Computed values

InGaPSb in Cm by PET-OMAD-S (machine-learned potential) → volume 26.8 Å³/atom